Simulation summary

the reaction Ir(cod)(Cp)* → Ir(Cp)* + cod* on Ir(111) precovered with 7.4 O per nm², 1.61 nm² cell, cod: 1,5-cyclooctadiene by RPBE//rev-vdW-DF2 (remark: DFT didn't follow the whole path; the reactant is unbound in this method, so this means little) -> reaction barrier measured from the adsorbed reactant 1.31 eV
diamond cubic Si (Fd-3m), Al on Si's site next to a vacancy of Si, in its lowest form at each charge by HSE06 (remark: it may have changed its form) -> change in defect formation energy at -1.5% volumetric strain under hydrostatic deformation, charge state 0 -191 meV, change in defect formation energy at +1.5% volumetric strain under hydrostatic deformation, charge state 0 104 meV, formation energy shift for q = 0 under +2% in-plane biaxial strain on (001), energetically preferred orientation 32 meV, strain-induced shift in formation energy for the lowest-energy defect orientation, uniaxial stress along [110], -1% strain, q = 0 -133 meV
gaseous SbCl3(SMe2), name: trichloro(dimethyl sulfide)antimony by binary-encounter-Bethe (BEB) theory on Hartree-Fock orbitals with an ωB97M-V threshold (remark: not checked against measurements) -> total ionization cross section at an incident electron energy of 10 eV 0.217 Å², total ionization cross section at an incident electron energy of 12 eV 0.802 Å², total ionization cross section at an incident electron energy of 15 eV 3.33 Å², total ionization cross section at an incident electron energy of 20 eV 8.71 Å², total ionization cross section at an incident electron energy of 30 eV 16.0 Å², total ionization cross section at an incident electron energy of 50 eV 21.7 Å²
α-aluminum oxide, Mg_Al–Si_Al center, charge +1, spin 1/2, about C1 symmetry, nucleus: Al with 6 O at 1.85 to 1.95 Å, 1.94 Å from the atom with the most spin by DD-PBE0 on HSE06 geometries (remark: the isotropic part lacks core polarization) -> isotropic hyperfine parameter a for ²⁷Al -15.5 MHz, b(²⁷Al) = (A∥ − A_iso)/2 1.03 MHz
alpha-quartz SiO2 (P3221), Mg on Si's site next to P on Si's site, in its lowest form at each charge by HSE06 (remark: the supercell may bias an open shell's anisotropy; not checked against measurements) -> P_min (q = 0), lowest principal value of the elastic dipole tensor Pij (P > 0 for expansion) -1.1 eV, P2 (q = 0), elastic dipole tensor eigenvalue with P1 ≤ P2 ≤ P3 (positive for expansion) 0.0 eV, highest principal component of the elastic dipole tensor, P_max (charge state 0, positive for expansion of the host) 6.4 eV
SiH2F(ads) → SiHF(ads) + H(ads) on clean Si-terminated ZrSi2(021), axes c < a < b by harmonic transition-state theory on RPBE//rev-vdW-DF2 -> base-10 logarithm of the forward reaction rate constant in s⁻¹ at 200 °C 6.4, base-10 logarithm of the forward reaction rate constant in s⁻¹ at 300 °C 7.5, base-10 logarithm of the forward reaction rate constant in s⁻¹ at 400 °C 8.3, log10 of the backward rate constant in site⁻¹ s⁻¹ at 300 °C and unit coverages 4.4
breaking of the Si-N bond of Si(OSiH3)(NH2)2-NHSiH3 by HF together with HCl in water (silicon oxynitride cluster model), extra explicit H2O: 3, etchant: 1 mol/L, preassociated, mechanism: associative by PBE0-D3(BJ)/SMD//B3LYP-D4 (remark: this method missed its lab check) -> G_rel of the 3rd intermediate (adduct, T = 25 °C, zero at isolated reactants) -122.6 kJ mol⁻¹, Gibbs free energy of the fourth transition state (Si-N bond cleavage) relative to the separated reactants at 25 °C -90.6 kJ mol⁻¹, relative free energy of the product complex (PC) at 25 °C, with the sum of the isolated reactants set to zero -118.4 kJ mol⁻¹
an O vacancy with added H near the interface of amorphous ZrO2 on amorphous Al2O3, 5.2 Å into the amorphous Al2O3 from interface 1 by HISS (remark: one site in one model; shallow levels aren't counted; the passivant doesn't stay bonded at the defect; a nearby site is lower; a lower state of another sort isn't counted; includes a wider rearrangement of the stack; its depth differs with its charge) -> stable charge state q at EF = EV (amorphous ZrO2) 3 e, q(EF = E_CBM), a-ZrO2 -1 e
rutile stannic oxide (P42/mnm), F_O–Ga_Sn center, charge +1, spin 1/2, about Cs symmetry, nucleus: Ga with 5 O at 1.89 to 2.18 Å, part of the defect, 2.18 Å from the atom with the most spin by PBEsol on HSE06 geometries (remark: the isotropic part lacks core polarization) -> Fermi contact term for ⁶⁹Ga -40.3 MHz, axial hyperfine coupling constant b of ⁶⁹Ga (with A∥ = a + 2b) -0.78 MHz
reaction TaH(NH3)Cp2* → Ta(NH3)Cp2* + H* on N-terminated ε-TaN(10-11) by harmonic transition-state theory on rev-vdW-DF2 (remark: this method missed its lab check on barriers; an adsorbate's ring lies on the surface, and has nearly left its metal; the barrier may be far too high, as the path may not begin at the reactant's lowest pose) -> base-10 logarithm of the forward reaction rate constant in s⁻¹ at 200 °C 5.9, base-10 logarithm of the forward reaction rate constant in s⁻¹ at 300 °C 7.0, base-10 logarithm of the forward reaction rate constant in s⁻¹ at 400 °C 7.8
AlN(10-10), with one F on each top Al and one H on each top N, Cl atom (in ClH2Si; bonded to Si) of reacted SiH2Cl2 (split into ClFH2Si (with F from the slab, with no bond to the surface) and Cl (on Al)), θ = 1.08 nm⁻² by r2SCAN ΔSCF on r2SCAN+rVV10 geometries (remark: its lab check passed, but had no case like this; other products may be lower) -> binding energy Eb of the chlorine 2p3/2 level with respect to the vacuum level of the surface without adsorbates (calibrated to one measured line) 206.29 eV
MgO (Fm-3m), vanadium (V, which isn't a vacancy) on Mg's site, charge +2, spin 1/2, about D4h symmetry, nucleus: V with 6 O at 1.90 to 1.99 Å, part of the defect and with the most spin by PBEsol on HSE06 geometries (remark: not checked against measurements) -> ⁵¹V quadrupolar coupling constant -5.31 MHz
adsorbed Ta monomer on compressively strained Ru(0001) (3%, biaxial) by r2SCAN+rVV10 (remark: not checked against measurements) -> lowest hopping diffusion barrier 0.519 eV
interfacial N dangling bond backed by three Ga, with H added, in Si3N4/GaN(1-100), at a depth of 1.1 Å in the GaN from interface 2 by HSE06 (remark: one site in one model) -> net spin magnetic moment in charge state 0 0.00 μ_B
otherwise Cl-covered Ge(001)-2×1, reaction C2H4(g) → C2H4* (addition to dangling bonds; one C atom bonds to each site) at the two atoms of one dimer (bare Ge and bare Ge), 2.56 nm² cell by transition-state theory on rev-vdW-DF2//r2SCAN+rVV10 (remark: r2SCAN+rVV10 missed its lab check on barriers) -> log10 k (s⁻¹) for barrier crossing from the adsorbed state, 300 °C 9.7, log10 k (s⁻¹) for barrier crossing from the adsorbed state, 400 °C 10.1, log10 k (s⁻¹) for barrier crossing from the adsorbed state, 500 °C 10.4
the reaction Rh(cod)* + O* → Rh(cyclo[CCH2CH2CHCHCH2CH2CH])* + OH* on Rh(100), cod: 1,5-cyclooctadiene by r2SCAN+rVV10//rev-vdW-DF2 (remark: the same calculation in rev-vdW-DF2 missed its lab check) -> activation barrier from reactants adsorbed at infinite separation 0.77 eV